| formula | symmetry | theory | electron effective mass [m_e] |
|---|---|---|---|
| K2PbCdO4 | P2/m | r2SCAN | 0.39 |
| Cd₂GeSiP₄ | No. 82 | r2SCAN | 0.32 |